Task: estimate the LDA result for monoclinic ScNb$_2$Pt$_6$Ni$_3$ (C2/m).
Answer: density of states within about 0.4 eV of the Fermi level 0.796 states/eV per atom

Task: estimate the PBEsol result for In7N3As3Sb (Imm2) (-1.6% uniaxial strain along [001]).
Answer: density of states within about 0.4 eV of the Fermi level 0.159 states/eV per atom, energy relative to the unstrained cell 0.607 meV/atom and uniaxial stress, positive in tension -0.562 GPa

Task: estimate the r²SCAN-L result for Mo8Si3Ge (P422).
Answer: density of states within about 0.4 eV of the Fermi level 0.777 states/eV per atom and energy of mixing from Mo2Si and Mo2Ge in the I4/mcm structure 6.781 meV/atom

Q: What does WC give for monoclinic Y$_2$ScPt$_6$Pd$_3$ (C2/m)?
A: The density of states within about 0.4 eV of the Fermi level is 0.698 states/eV per atom.

Q: What does HSEsol give for orthorhombic Ta$_2$NiIrPt$_2$Zn$_2$ (C222)?
A: The density of states within about 0.4 eV of the Fermi level is 0.382 states/eV per atom and the energy of mixing from TaIrPtZn and TaNiPtZn in the I-4m2 structure is 12.56 meV/atom.

Q: What does PBEsol give for YZnPtGe2 (F222)?
A: The density of states within about 0.4 eV of the Fermi level is 0.209 states/eV per atom and the highest zone-centre vibration of the computed cell is 288.6 cm⁻¹.

Q: What does r²SCAN-L give for trigonal HfMoN$_2$ (P312)?
A: The density of states within about 0.4 eV of the Fermi level is 0.332 states/eV per atom.

Task: estimate the PBEsol result for monoclinic C$_4$Nb$_5$Mo$_3$ (Cm).
Answer: density of states within about 0.4 eV of the Fermi level 0.431 states/eV per atom, shear modulus (Hill average) 138.8 GPa, Young's modulus (Hill average) 351.2 GPa, highest zone-centre vibration of the computed cell 675.8 cm⁻¹, energy of mixing from CMo2 and CNb2 in the P-3m1 structure -29.36 meV/atom and Poisson's ratio (Hill average) 0.265

Q: What does PBEsol give for monoclinic ScInTe$_2$ (C2/m)?
A: The density of states within about 0.4 eV of the Fermi level is 0.301 states/eV per atom.

Task: estimate the PBEsol result for monoclinic Ba$_2$SrCu$_3$O$_6$ (C2/m) (remark: doubtful: the average over energy may be far from the value at the Fermi level itself, and can even change the other way).
Answer: density of states within about 0.4 eV of the Fermi level 0.276 states/eV per atom

Q: What does mBEEF give for tetragonal V$_2$Ir$_3$Al (P4/mmm)?
A: The density of states within about 0.4 eV of the Fermi level is 0.717 states/eV per atom.

Q: What does r²SCAN+rVV10 give for Ruddlesden-Popper Sr$_3$Fe$_2$O$_6$ (remark: not the ground state)?
A: The density of states within about 0.4 eV of the Fermi level is 0.167 states/eV per atom, the spin polarisation near the Fermi level is -50.64 % and the largest spin moment on one atom is 3.718 μB.

Q: What does r2SCAN give for cubic Rb$_2$PdCuCl$_6$ (Fm$\bar{3}$m)?
A: The density of states within about 0.4 eV of the Fermi level is 0.236 states/eV per atom and the highest zone-centre vibration of the computed cell is 279.3 cm⁻¹.

Task: estimate the SG4 result for tetragonal Zr$_8$CuAgGa$_2$ (P422).
Answer: density of states within about 0.4 eV of the Fermi level 1.102 states/eV per atom and energy of mixing from Zr4CuGa and Zr4AgGa in the I422 structure -0.072 meV/atom

Task: estimate the optB88-vdW result for monoclinic La$_3$Fe$_6$Si$_2$Ge (C2/m).
Answer: density of states within about 0.4 eV of the Fermi level 0.844 states/eV per atom, spin polarisation near the Fermi level -11.03 % and largest spin moment on one atom 1.490 μB

Task: estimate the HISS result for monoclinic PbNbP$_2$O$_8$ (C2/m) (remark: doubtful: a missing or small moment may come from starting with too little spin, or none).
Answer: density of states within about 0.4 eV of the Fermi level 0.182 states/eV per atom

Q: What does PBEsol give for hexagonal TaNb$_5$N$_6$ (P$\bar{6}$2m)?
A: The density of states within about 0.4 eV of the Fermi level is 0.211 states/eV per atom, the shear modulus (Hill average) is 216.2 GPa, the Young's modulus (Hill average) is 536.8 GPa, the elastic constant C11 is 632.1 GPa, the elastic constant C12 is 223.4 GPa and the elastic constant C13 is 182.7 GPa.

Q: What does HSE06 give for monoclinic Mo$_2$WRu$_3$Ni$_6$ (C2/m) (-3.6% biaxial strain parallel to (001))?
A: The density of states within about 0.4 eV of the Fermi level is 0.531 states/eV per atom, the energy relative to the unstrained cell is 63.40 meV/atom and the mean in-plane stress, positive in tension is -24.64 GPa.

Task: estimate the PBEsol result for trigonal Zr$_5$VN$_6$ (P$\bar{3}$m1) (remark: not the ground state; doubtful).
Answer: density of states within about 0.4 eV of the Fermi level 0.467 states/eV per atom, shear modulus (Hill average) 155.1 GPa, Young's modulus (Hill average) 391.6 GPa, elastic constant C11 461.6 GPa, elastic constant C12 165.9 GPa and elastic constant C13 193.7 GPa

Task: estimate the PBEsol result for tetragonal Zn$_2$Co$_2$N (P4/mmm).
Answer: density of states within about 0.4 eV of the Fermi level 0.652 states/eV per atom, spin polarisation near the Fermi level -7.07 %, highest zone-centre vibration of the computed cell 660.3 cm⁻¹ and largest spin moment on one atom 0.561 μB

Q: What does HSE03 give for trigonal AlB$_2$P$_3$ (P3m1) (under 7.5 GPa pressure)?
A: The density of states within about 0.4 eV of the Fermi level is 0.102 states/eV per atom.

Task: estimate the mBEEF result for Ga3N2As (P3m1) (+1% biaxial strain in the (10-10) plane).
Answer: density of states within about 0.4 eV of the Fermi level 0.086 states/eV per atom

Task: estimate the r²SCAN+SOC result for L10 MnPd (P4/mmm) (+3% uniaxial strain along [001]).
Answer: density of states within about 0.4 eV of the Fermi level 0.344 states/eV per atom, largest spin moment on one atom 4.128 μB and largest orbital moment on one atom, in size 0.005 μB
Experimentally, unstrained MnPd (CuAuI type, P4/mmm) has an ordered moment of 4.4 μB (for Mn, 298 K, neutron diffraction).

Q: What does HSE06 give for tetragonal LaRh$_2$PdB (P4/mmm)?
A: The density of states within about 0.4 eV of the Fermi level is 0.160 states/eV per atom and the highest zone-centre vibration of the computed cell is 581.0 cm⁻¹.